Simulation summary

| crystal | space group | case | method | remark | semilocal ionisation potential IP = E_vac − EV [eV] | semilocal electron affinity χ = E_vac − EC [eV] | experimental value |
|---|---|---|---|---|---|---|---|
| anti-CdCl2-type Cs2O | R-3m | (0001) surface | r2SCAN+rVV10 | - | 1.69 | 0.11 | Cs2O (R-3m): electron affinity = 0.6 eV (approximate) |
| trigonal BiAlGeO6 | #149 | (11-21) face | r2SCAN+rVV10 | - | 7.30 | 6.91 | - |
| (H3O)Ti2O3(HF)F3·2H2O | P21 | (001) surface | r2SCAN+rVV10 | from the mean of two faces 2.5 eV apart | 8.83 | 6.38 | - |
| corundum-type Mg4Ta2O9 | #165 | (01-12) face | r²SCAN | - | 8.60 | 3.76 | - |
| In4Al2S9 | Cmc21 | (010) surface | r2SCAN+rVV10 | - | 6.92 | 4.75 | - |
| Lu5Bi3S12 | P21/m | (001) surface | r2SCAN+rVV10 | - | 7.00 | 4.89 | - |
| orthorhombic Li2NiTeO6 | #34 | (1 0 0) face | r2SCAN+rVV10 | - | 7.73 | 6.25 | - |
| trigonal CaAl2S4 | #164 | (0001) face | r2SCAN+rVV10 | - | 5.65 | 3.37 | - |
| monoclinic BeAu2O3(OH)F | #11 | (0 0 1) face | r2SCAN+rVV10 | - | 8.58 | 6.86 | - |
| alpha-Zn2V2O7 | #15 | (1 1 -1) face | r2SCAN+rVV10 | about 0.5 eV more on a face of like energy | 7.38 | 4.67 | - |
| Cd4(SH)S3Cl | P21/m | (001) surface | r2SCAN+rVV10 | - | 6.17 | 4.18 | - |
| rhombohedral CaSnF6 | #148 | (01-12) face, against: CdTe | r2SCAN+rVV10 | - | 10.66 | 4.30 | - |
| monoclinic InTe | #12 | (2 0 -1) face, against: TiO2 | r2SCAN+rVV10 | - | 5.00 | 4.01 | - |
| monoclinic W2O5(SO4) | #14 | (1 0 0) face | r2SCAN+rVV10 | - | 9.53 | 7.66 | - |
| monoclinic Ag5IF4 | #12 | (3 1 -2) face | r²SCAN | about 0.4 eV more on a face of like energy; the crystal distorts in a learned potential | 5.49 | 5.04 | - |
| alpha-GaF3 | - | (01-12) face, against: GaAs | r2SCAN+rVV10 | about 1.1 eV less on a face of like energy | 12.16 | 6.31 | - |
| monoclinic Sr2BiAlO6 | #14 | (1 1 0) face, against: water | r2SCAN+rVV10 | from the mean of two faces 1.9 eV apart; about 1.7 eV more on a face of like energy; a learned potential puts a cut that couldn't be used 0.31 J/m² lower | 5.27 | 3.68 | - |
| rhombohedral Mg3WO6 | #146 | (11-20) face, against: GaN | r²SCAN | a learned potential puts a cut that couldn't be used 0.52 J/m² lower | 7.82 | 3.98 | - |
| phenacite-type Ge3N4 | - | (12-30) face | r²SCAN | - | 6.98 | 4.27 | - |
| LiGe2(AsO4)3 | R-3c | (10-14) surface | r2SCAN+rVV10 | - | 7.97 | 4.91 | - |
| trigonal Mg9(CN2)7(OH)2F2 | #164 | (0001) face | r2SCAN+rVV10 | - | 2.57 | 2.04 | - |
| orthorhombic SiAsSe | #52 | (0 0 1) face, against: water | r2SCAN+rVV10 | - | 5.72 | 3.55 | - |
| orthorhombic AlP | #61 | (0 0 1) face, against: water | r2SCAN+rVV10 | about 0.3 eV less on a face of like energy | 6.09 | 3.77 | - |
| CsScO2 | P63/mmc | (0001) surface | r²SCAN | - | 1.66 | -1.27 | - |